Calculated properties

Calculations on Cu3Sn4O12 (Im-3) with GGA-PBEsol yield a net magnetization of 0.05 μB/atom.